Formula	System	Functional	Remark	Most stable charge state for E_F at the valence band maximum of orthorhombic Hf₀.₅Zr₀.₅O₂ [e]
near-interface V_O–H defect in the o-Hf₀.₅Zr₀.₅O₂(100)/a-SiO₂ stack	0.6 angstroms inside the SiO₂ (amorphous) from interface 1	HISS	one site in one model; shallow levels aren't counted; the passivant doesn't stay bonded at the defect; includes a wider rearrangement of the stack	3